First-principles data

- CrMoAs2 in Pmc21, (010) surface, 6.2 Å film: HSEsol work function Φ 3.21 eV